First-principles data

monoclinic GdTaO₄(111̄) grown on tetragonal Sr₄As₂O(001)
functional: r²SCAN+rVV10 with HSE06 band edges
remark: 4f levels left out
VBO (film relative to the substrate): -3.90 eV
CBO (film relative to the substrate): -0.05 eV